DFT results

[SevenNet-0 (machine-learned potential)] Gd2Au2GaAs (space group P-6m2) (remark: without LO-TO splitting): top zone-centre optical mode = 177 1/cm
[PBE] CaMnF4 (space group I4/mcm), +2.4% biaxial strain in the (001) plane, other dimensions held (remark: without LO-TO splitting): top zone-centre optical mode = 415 1/cm
[PET-MAD-S 1.6 (machine-learned potential)] GeSi5 (space group P3m1), at 3 GPa (remark: without LO-TO splitting): top zone-centre optical mode = 521 1/cm
[PBE] Al3In (space group Pm-3m), +1.5% biaxial strain in the (111) plane, other dimensions held (remark: without LO-TO splitting): top zone-centre optical mode = 222 1/cm
[PET-OMAD-S (machine-learned potential)] Al5GaV6 (space group C2/m, #12) (remark: doubtful: it relaxed to a cell whose proportions differ from the given one's by over 8%; without LO-TO splitting): top zone-centre optical mode = 409 1/cm
[PBEsol] InGaNAs (space group Pmm2) (remark: without LO-TO splitting): top zone-centre optical mode = 442 1/cm
[PBEsol+D3] Al3AsP2 (space group Imm2, #44) (remark: without LO-TO splitting): top zone-centre optical mode = 447 1/cm
[Tersoff (force field)] Ge5Si (space group P3m1), +2.25% biaxial strain in the (11-20) plane (remark: without LO-TO splitting): top zone-centre optical mode = 413 1/cm
[PBEsol] Cu2InO4Sc (space group C2/m, #12) (remark: without LO-TO splitting): top zone-centre optical mode = 676 1/cm
[PET-OMat-S (machine-learned potential)] BaCaMg4P4 (space group P2/m, #10) (remark: without LO-TO splitting): top zone-centre optical mode = 332 1/cm
[PBE] AlGaInN3 (space group P3m1, #156), (11-20)-plane biaxial strain: -1.5% (remark: without LO-TO splitting): top zone-centre optical mode = 645 1/cm
[PBEsol] As2AuBaIn (space group P3m1, #156), ε_[0001] = +3%, uniaxial (remark: without LO-TO splitting): top zone-centre optical mode = 191 1/cm